PBE run on HfC in Fm-3m, on the lattice of NbC (remark: without LO-TO splitting) finished: highest Γ-point phonon frequency = 526 cm-1